r²SCAN predicts that SrCdSbH [P3m1] has a calculated energy band gap of 1.55 eV.